Simulation summary

Q: What does LDA give for the neutral In vacancy (site 3 of 5) in In$_{5}$Ga$_{2}$P$_{3}$As$_{4}$ in Cm (42 atoms per supercell)?
A: The calculated ε(lowest unoccupied) − ε(highest occupied) is 0.000 eV.

Q: What does r2SCAN+D3(BJ) give for a neutral Y antisite on the Cu site in YCuF$_{6}$ in R-3 (32 atoms per supercell)?
A: The calculated maximum bandgap in the neighbourhood of the Fermi energy is 5.445 eV and the calculated ε(lowest unoccupied) − ε(highest occupied) is 2.025 eV.

Task: estimate the r²SCAN result for a neutral Ag vacancy in SrLa2Ag2Al7 in C2/m (36-atom cell).
Answer: average DOS within approximately ±0.4 eV of the Fermi level 0.437 states/eV per atom

Q: What does LDA give for a La$_{2}$YNi$_{2}$B$_{2}$N$_{3}$(100) slab in I4/mmm (3.6 Å thick film) (remark: doubtful: it includes the strain energy of another functional's geometry)?
A: The surface energy γ is 1.7 J m⁻².

Task: estimate the MACE-MPA-0 (machine-learned potential) result for the (100) surface of BaMg2Si2 in I4/mmm (11.5 Å film).
Answer: surface energy γ 0.8 J m⁻²

Q: What does PBEsol give for a TiVAl$_{2}$(110) slab in P4/mmm (7.7 Å thick film)?
A: The average DOS within approximately ±0.2 eV of the Fermi level is 0.898 states/eV per atom.

Task: estimate the HSE06 result for Sn substituting for Sb (next to 1 Al and 3 In) in In5AlAs4Sb2 in P1 (1 in 4).
Answer: calculated ε(lowest unoccupied) − ε(highest occupied) 0.000 eV

Task: estimate the PBEsol result for a RhCoPt$_{2}$(11-20) slab in R-3m (4.0 Å thick film).
Answer: magnetization M 0.8 μ_B/atom